Calculated properties

Calculations on La6Ge2SbSe3 (No. 12) with r2SCAN+rVV10 yield a normalized first moment of the occupied Se 4p projected density of states about E_F of -3.90 eV.

With r2SCAN+rVV10, we obtain for K3In2Bi2 (Immm) a normalized first moment of the occupied Bi 6s projected density of states about E_F of -10.84 eV, a number of electrons in occupied 6p states per Bi atom of 3.9 and a normalized first moment of the occupied Bi 6p projected density of states about E_F of -1.98 eV.

Calculations on KCeInSe3 (P21/m) with r2SCAN+rVV10 yield a normalized first moment of the occupied In 5s projected density of states about E_F of -5.11 eV, a number of electrons in occupied 5p states per In atom of 1.7, a number of electrons in occupied 4p states per Se atom of 4.6 and a normalized first moment of the occupied Se 4p projected density of states about E_F of -2.45 eV.

Calculations on Ba2BiCu2S5 (C2/m) with r2SCAN yield a normalized first moment of the occupied Cu 3d projected density of states about E_F of -2.01 eV, a number of electrons in occupied 3p states per S atom of 5.1 and a normalized first moment of the occupied S 3p projected density of states about E_F of -2.54 eV.

Calculations on Y2MoCoSi2C (Cm) with r2SCAN yield a normalized first moment of the occupied Si 3p projected density of states about E_F of -3.25 eV, a number of electrons in occupied 2p states per C atom of 3.2 and a normalized first moment of the occupied C 2p projected density of states about E_F of -3.88 eV.

With r2SCAN+rVV10, we obtain for Y4AuAsTe2 (No. 10) a normalized first moment of the occupied As 4p projected density of states about E_F of -2.99 eV, a number of electrons in occupied 5s states per Te atom of 1.6, a normalized first moment of the occupied Te 5s projected density of states about E_F of -12.30 eV, a number of electrons in occupied 5p states per Te atom of 4.6 and a normalized first moment of the occupied Te 5p projected density of states about E_F of -3.89 eV.

With r2SCAN, we obtain for ThAs (Pm-3m) a normalized first moment of the occupied As 4p projected density of states about E_F of -2.75 eV.

Calculations on Zr4C2As (No. 63) with r2SCAN yield a normalized first moment of the occupied As 4p projected density of states about E_F of -3.98 eV.

With r2SCAN, we obtain for Zr4SiC2Sb (No. 187) a normalized first moment of the occupied Sb 5s projected density of states about E_F of -10.07 eV, a number of electrons in occupied 5p states per Sb atom of 3.5 and a normalized first moment of the occupied Sb 5p projected density of states about E_F of -3.62 eV.

With r2SCAN+rVV10, we obtain for La4GeBi2Se (No. 10) a normalized first moment of the occupied Se 4p projected density of states about E_F of -3.77 eV.

With r2SCAN+rVV10, we obtain for Au2PuBr6 (No. 15) a normalized first moment of the occupied Br 4p projected density of states about E_F of -2.52 eV.

Calculations on La6As2TeSe3 (C2/m) with r2SCAN+rVV10 yield a normalized first moment of the occupied Se 4p projected density of states about E_F of -4.35 eV.

Calculations on KCeVS4 (P21/m) with r2SCAN+rVV10 yield a normalized first moment of the occupied V 3d projected density of states about E_F of -3.09 eV, a number of electrons in occupied 3p states per S atom of 4.7 and a normalized first moment of the occupied S 3p projected density of states about E_F of -3.30 eV.

Calculations on ordered YSb0.8As0.2 (No. 139) with r2SCAN+rVV10 yield a normalized first moment of the occupied As 4s projected density of states about E_F of -10.44 eV, a number of electrons in occupied 4p states per As atom of 4.0 and a normalized first moment of the occupied As 4p projected density of states about E_F of -2.35 eV.

Calculations on dicopper tin trisulfide (No. 44) with r2SCAN yield a normalized first moment of the occupied S 3p projected density of states about E_F of -4.59 eV.

Calculations on VSiTe (No. 129) with r2SCAN+rVV10 yield a normalized first moment of the occupied Te 5p projected density of states about E_F of -3.19 eV.

Calculations on Rb3Ce3GeS8 (No. 166) with r2SCAN+rVV10 yield a normalized first moment of the occupied Ge 4s projected density of states about E_F of -6.10 eV, a number of electrons in occupied 4p states per Ge atom of 1.7, a number of electrons in occupied 3p states per S atom of 4.7 and a normalized first moment of the occupied S 3p projected density of states about E_F of -2.41 eV.

Calculations on HfSbS (No. 12) with r2SCAN yield a normalized first moment of the occupied S 3p projected density of states about E_F of -4.12 eV.

Calculations on K4Np3VTe8 (No. 166) with r2SCAN+rVV10 yield a normalized first moment of the occupied V 3d projected density of states about E_F of -0.64 eV, a number of electrons in occupied 5s states per Te atom of 1.7, a normalized first moment of the occupied Te 5s projected density of states about E_F of -10.48 eV, a number of electrons in occupied 5p states per Te atom of 4.7 and a normalized first moment of the occupied Te 5p projected density of states about E_F of -2.11 eV.

With r2SCAN+rVV10, we obtain for CaAgSn2Te4 (No. 10) a normalized first moment of the occupied Te 5s projected density of states about E_F of -11.23 eV, a number of electrons in occupied 5p states per Te atom of 4.6 and a normalized first moment of the occupied Te 5p projected density of states about E_F of -2.60 eV.

Calculations on Sc2InC (No. 166) with r2SCAN yield a normalized first moment of the occupied C 2p projected density of states about E_F of -2.03 eV.

With r2SCAN+rVV10, we obtain for La6Bi3SbTe2 (No. 12) a normalized first moment of the occupied Bi 6p projected density of states about E_F of -2.25 eV, a number of electrons in occupied 5s states per Sb atom of 1.5, a normalized first moment of the occupied Sb 5s projected density of states about E_F of -9.17 eV, a number of electrons in occupied 5p states per Sb atom of 3.7, a normalized first moment of the occupied Sb 5p projected density of states about E_F of -2.37 eV and a number of electrons in occupied 5s states per Te atom of 1.6.

With r2SCAN, we obtain for LaRu2SiC (Cmcm) a normalized first moment of the occupied Si 3p projected density of states about E_F of -3.34 eV, a number of electrons in occupied 2p states per C atom of 3.0 and a normalized first moment of the occupied C 2p projected density of states about E_F of -4.02 eV.

Calculations on YMn2BC (No. 8) with r2SCAN yield a normalized first moment of the occupied C 2p projected density of states about E_F of -3.14 eV.